Calculated properties

Within r2SCAN ΔSCF on r2SCAN+rVV10 geometries, an O atom (in C3H6O2; bonded to C, and to Si of the surface) of reacted EtCOOH (inserted into a surface Si-Si bond) on Cl-covered Si(100)-p(2×1) with all dimers doubly occupied (one Cl per dimer Si) (0.85 nm⁻² coverage) (remark: not checked against measurements; other products may be lower) is found to have a core-level O 1s binding-energy shift (relative to O bonded to C in gaseous EtCOOH) of -0.86 eV, an initial-state part of the O 1s shift (relative to O bonded to C in gaseous EtCOOH) of 1.83 eV and a final-state (screening) part of the O 1s shift (relative to O bonded to C in gaseous EtCOOH) of -2.69 eV.
Selenium on the oxygen site in indium gallium zinc oxide (InGaZnO4) (No. 10) (Ga and Zn ordered in rows, charge 0, on the O site with 1 Ga at 1.94 Å and 3 In at 2.21 to 2.23 Å, atom: O with 2 Ga at 1.90 to 1.92 Å and 2 Zn at 2.05 Å, 4.2 Å from the defect) was studied in HSE06 ΔSCF on r2SCAN geometries (remark: such values missed their lab check), where its core-level O 1s binding-energy shift (relative to the same site in the perfect crystal) equals 0.33 eV and its core-level O 1s binding-energy shift (relative to the mean over O's sites in the perfect crystal) equals 0.40 eV.
Within r2SCAN ΔSCF on HSE06 geometries, an O atom (bonded to 2 Si at 1.61 to 1.64 Å with an angle of 161°; 3.1 Å from the defect's centre; 0.7 Å into the amorphous SiO2 from the interface) at a Si dangling bond (backed by three Si, a centre of the Pb family) (charge 0; spin moment 1 μB; 0.8 Å into the Si from the interface) in a stack of N-incorporated SiO2 on Si(110) (remark: atoms' shifts narrowly missed their lab check; one small model of the interface; the mean of any spin-split line) is found to have a core-level O 1s binding-energy shift (relative to the mean line inside the amorphous SiO2 without the defect) of -0.90 eV.
Within r2SCAN ΔSCF, a complex of the indium vacancy and oxygen on the phosphorus site in zincblende indium monophosphide (No. 216) (charge -2, atom: O with 3 In at 2.17 Å, part of the defect) (remark: such values missed their lab check; one k-point can split like atoms by about 0.3 eV) is found to have a core-level O 1s binding-energy shift (relative to O on P's site at charge +1) of -1.22 eV, an initial-state part of the O 1s shift (relative to O on P's site at charge +1) of -1.59 eV and a final-state (screening) part of the O 1s shift (relative to O on P's site at charge +1) of 0.37 eV.